Simulation summary

With vdW-DF-cx, we obtain for the Mn_Fe defect in NaLa2FeO6 (space group R-3, no. 148) (1 in 4) (remark: doubtful: it includes the strain energy of another functional's geometry) an energy of substitution of -0.74 eV. With WC, we obtain for Be substituting for Al in RuAl2 (space group I4/mmm) (1 in 18) (remark: doubtful: it includes the strain energy of another functional's geometry) an energy of substitution of 0.79 eV. Calculations on the Br_Se defect (site 2 of 5) in Cd4Zn2Se5Te (space group P3m1, no. 156) (1 in 15) with hybrid DFT (HSE06) yield an energy of substitution of 1.06 eV. With DFT (PBEsol), we obtain for the Sn_Zn defect in ZnSiO3 (space group Ibam, no. 72) (1 in 8) an energy of substitution of 1.32 eV. Calculations on the Ge_B defect in Ba4B2N4O (space group Cmce, no. 64) (1 in 8) with DFT (r2SCAN) yield an energy of substitution of 4.25 eV. With DFT (PBEsol), we obtain for the In_Al defect in cubic Laves phase LaAl2 (1 in 16) an energy of substitution of 0.04 eV. With DFT (r2SCAN), we obtain for the Cr_Mg defect in B3 MgSe (1 in 27) (remark: doubtful: the run may have ended in a false, metastable or unconverged electronic or spin state) an energy of substitution of 2.55 eV. Calculations on the As_Ge defect (site 2 of 2) in Pd2Ge (space group P31m, no. 157) (1 in 9) with PET-MAD-S 1.6 (machine-learned potential) yield an energy of substitution of 0.27 eV. With DFT (PBEsol), we obtain for the Cl_S defect in Nb5S4 (space group I4/m, no. 87) (1 in 12) an energy of substitution of 1.48 eV. Calculations on the Sb_S defect (site 1 of 3) in Cd2Zn4S3Se3 (space group P3m1, no. 156) (1 in 12) with DFT (r2SCAN) yield an energy of substitution of 2.63 eV. With N12, we obtain for the Bi_Te defect (next to 1 Hg and 3 Zn) in HgZn3SeTe3 (space group P3m1, no. 156) (1 in 12) an energy of substitution of 1.65 eV. With r2SCAN+D3(BJ)+SOC, we obtain for the W_V defect in HfV6Ge6 (space group P6/mmm, no. 191) (1 in 18) (remark: doubtful: it includes the strain energy of another functional's geometry) an energy of substitution of 1.03 eV. Calculations on the Pd_Pt defect in Ir3Pt (space group C2/m, no. 12) (1 in 9) with MACE-MPA-0 (machine-learned potential) yield an energy of substitution of 0.00 eV. Calculations on the Ga_Sn defect in ZrSnSe4 (space group I-4, no. 82) (1 in 5) with r2SCAN+D3(BJ)-ATM yield an energy of substitution of 0.54 eV. Calculations on the Sn_Zn defect (site 2 of 2) in MgZn3O4 (space group Cmmm, no. 65) (1 in 12) with hybrid DFT (HSE06) (remark: doubtful: it includes the strain energy of another functional's geometry) yield an energy of substitution of 3.27 eV. With r2SCAN+rVV10, we obtain for Pb substituting for Ta in Ta2GaC MAX phase (space group P63/mmc) (1 in 16) an energy of substitution of 5.27 eV. With DFT (r2SCAN), we obtain for the Mn_Sb defect (6-fold site) in Sb4Te3 (space group R-3m, no. 166) (1 in 28) an energy of substitution of -1.01 eV. With OFR2, we obtain for Pb substituting for Fe in KFeO2 (space group I-42d) (1 in 8) (remark: doubtful: it includes the strain energy of another functional's geometry) an energy of substitution of 2.09 eV. With DFT (PBEsol), we obtain for the Cu_Au defect in Lu2Au2In (space group P4/mbm, no. 127) (1 in 12) an energy of substitution of 1.07 eV. With hybrid DFT (HSE06), we obtain for the Al_Cu defect in Ca2CuO3 (space group Immm, no. 71) (1 in 5) (remark: doubtful: it includes the strain energy of another functional's geometry) an energy of substitution of -4.02 eV. With DFT-LDA, we obtain for Cl substituting for S (site 6 of 7) in Ag4CdGe2S7 (space group Cc) (1 in 14) (remark: doubtful: it includes the strain energy of another functional's geometry) an energy of substitution of 0.26 eV. Calculations on the Al_Si defect (5-fold site) in MgLa2Cu4Si3 (space group C222, no. 21) (1 in 9) with hybrid DFT (HSE06) yield an energy of substitution of 0.67 eV. With TPSS, we obtain for the Te_Sb defect (site 4 of 4) in CdIn4Sb4S (space group Cm, no. 8) (1 in 12) (remark: doubtful: it includes the strain energy of another functional's geometry) an energy of substitution of -0.18 eV. Calculations on the Al_Ga defect in SrGaSiH (space group P3m1, no. 156) (1 in 9) with SevenNet-0 (machine-learned potential) yield an energy of substitution of -0.09 eV.